First-principles data

Q: What does rev-vdW-DF2 give for MoCp(CO)(NO) adsorbed on Mo(321) (remark: some starts fell apart, so it may be short-lived)?
A: The nearest-neighbour distance from adsorbate Mo to surface Mo is 2.79 Å, the shortest adsorbate-to-substrate C–Mo bond distance is 2.19 Å, the shortest adsorbate-to-substrate O–Mo bond distance is 2.09 Å, the shortest adsorbate-to-substrate N–Mo bond distance is 2.02 Å, the length of the longest Mo-C bond within the adsorbed species is 2.37 Å and the length of the longest C-C bond within the adsorbed species is 1.43 Å.